Simulation summary

| crystal | system | method | remark | result |
|---|---|---|---|---|
| amorphous SiO2 with 4.1 OH per nm² | reaction O-H* + RuCp2 → O-Ru(C5H5)* + CpH (RuCp2 = bis(cyclopentadienyl)ruthenium) at a full inhibitor layer of acetic acid (bound by AcOH + OH* → C2H3O2* + H2O; 3.4 per nm²), 1.45 nm² cell | HSE06-D3(BJ)//r2SCAN+rVV10 | not checked against measurements; one patch of a glass that a learned potential made; the slab has a lower form | adsorbed-product state energy with respect to the isolated reactants 2.09 eV |
| otherwise clean (110)-oriented GaAs surface | reaction AsH2* → AsH* + H* (decomposition of an adsorbed fragment; the group's H moves to a surface As atom that is three or more bonds from its site, and its As atom bonds to a surface As atom that is three or more bonds from its site) at two bonded surface atoms (Ga-AsH2 and As-H), 1.35 nm² surface cell | HSE06-D3(BJ)//r2SCAN+rVV10 | not checked against measurements | energy change of the reaction 1.64 eV; ΔE to the best-site product found 0.91 eV |
| bare Cu(111) | reaction HfCp(NMe2)3 → C11H22HfN3* + H* (by C-H scission; HfCp(NMe2)3 = (cyclopentadienyl)tris(dimethylamido)hafnium) at a full inhibitor layer of pyrrole (bound by pyrrole → C4H4N* + ½ H2; 4.0 per nm²), less one molecule per cell,, 1.48 nm² cell | r2SCAN+rVV10 | not checked against measurements; a product has no bond to the surface, and might desorb | adsorbed-product state energy with respect to the isolated reactants -0.63 eV |
| elementary step RuO(acac)* → O* + Ru(acac)* over Ru(0001) | acac: acetylacetonate | rev-vdW-DF2 | this method puts whole depositions too far uphill | reaction energy relative to isolated adsorbed species, without coadsorbate interactions -0.23 eV |